Computed values

At the LAK level, MgCd5S4Te2 [Cm] (remark: doubtful: it includes the strain energy of another functional's geometry) shows a formation energy of -0.89 eV atom⁻¹.
At the SCAN0 level, Na2SiS3 [Cmc21] (on the lattice of Ag2SiS3) shows a calculated electronic band gap of 5.04 eV.
At the DFT (PBEsol) level, AcZn2PAs3N [Cm] (remark: doubtful: the gap is so narrow that the bands may be inverted) shows a hole eff. mass (directional harmonic avg.) of 0.440 m₀.
At the r2SCAN meta-GGA level, Ta2Ti2GeSi [P4mm] shows an atomic volume of 15.8 Å^3/atom.